## amorphous HfO2 with 6.7 F per nm², etch step *HfF5 + HF(g) → *HfF5-F + H (on 1 O) (HF splitting its H-F bond), at a site where one Hf atom starts bonded to F at 1.89, F at 2.06, F at 2.09, F at 2.15, F at 2.16, O at 1.96 Å, 1.19 nm² cell
RPBE//r2SCAN+rVV10 results
remark: not checked against measurements; an adsorbed atom ends beneath the surface; one patch of a glass that a learned potential made; one site of one small amorphous model; the surface is metastable, as it has a lower form
relative energy of the most energetically favourable product found for the same dissociation (separated reactants taken as zero, bonding possibly unlike that in the equation): -0.21 eV